Simulation summary

According to PBE+D3(BJ), Bi4Sb2Te9 (#12) has a ΔHf of -0.19 eV/atom.

According to HSE06@PBE, the (11-20) surface of B3AlN4 (P3m1) (4.0 Å film) has a calculated Eg^dir of 3.071 eV.